Calculated properties

| Formula | Space group | Functional | Electron density of states mass [m_e] | Effective density of conduction states at 300 K [per cm³] | Distance to the next conduction band [eV] | Hole mass [m_e] | Hole density of states mass [m_e] | Effective density of valence states at 300 K [per cm³] |
|---|---|---|---|---|---|---|---|---|
| monoclinic Cs1 Pr1 Se4 Ti1 | P21/m | r2SCAN+rVV10 | 3.6 | 1.7e+20 | 0.05 | 0.98 | 2.2 | 8.3e+19 |